DFT results

formula & space group & theory & result \\
\hline
Sn2P2S6 & P21/c & hybrid DFT (HSE06) & calculated least direct gap 2.59 eV; calculated band gap with spin-orbit coupling 2.40 eV; calculated least direct gap with spin-orbit coupling 2.56 eV \\
rock-salt TbSb & - & r2SCAN+rVV10 & electrons per atom (filled shells, Tb 5d) 2.0; electrons per atom (filled shells, Sb 5s) 1.5; band centre from the Fermi level (filled shells, Sb 5s) -9.09 eV; electrons per atom (filled shells, Sb 5p) 3.9; band centre from the Fermi level (filled shells, Sb 5p) -2.23 eV \\
C$_{34}$H$_{22}$N$_{2}$S$_{6}$ & P$\bar{1}$ & r2SCAN+rVV10 & electrons per atom (filled shells, C 2p) 2.7; band centre from the valence band top (filled shells, C 2p) -5.35 eV; electrons per atom (filled shells, H 1s) 0.7; band centre from the valence band top (filled shells, H 1s) -5.86 eV; electrons per atom (filled shells, N 2p) 2.9; band centre from the valence band top (filled shells, N 2p) -6.74 eV \\
CsCeFeSe$_{3}$ & Cmcm & r2SCAN+rVV10 & electrons per atom (filled shells, Cs 5p) 6.0; band centre from the Fermi level (filled shells, Cs 5p) -9.06 eV; electrons per atom (filled shells, Ce 5d) 2.0; electrons per atom (filled shells, Ce 4f) 1.2; band centre from the Fermi level (filled shells, Ce 4f) -0.51 eV; electrons per atom (filled shells, Fe 3d) 6.4 \\